Calculated properties

Within DFT-PBEsol, cubic Ir2LiZr in Fm-3m, #225 (at 2 GPa) is found to have a volume per atom of 14.9 Å³ per atom.

MgPdTe4 in P21/c was studied in SevenNet-0 (machine-learned potential), where its isotropic shear modulus μ (Hill approximation) equals 7.65 GPa, its aggregate Young's modulus Y (VRH) equals 21.63 GPa, its Hill-averaged Poisson ratio equals 0.414, its polycrystalline longitudinal elastic wave velocity vl equals 2.820 km/s, its transverse sound velocity vt of the polycrystalline aggregate equals 1.080 km/s and its θD from elastic constants equals 121.5 K.

Au2HgGeS4 in I-42m was studied in DFT-PBEsol, where its volume per atom equals 22.3 Å³ per atom.

rhombohedral MgOSSr in R3m, #160 (at 4 GPa) was studied in DFT-PBE, where its volumetric change equals -5.162 %.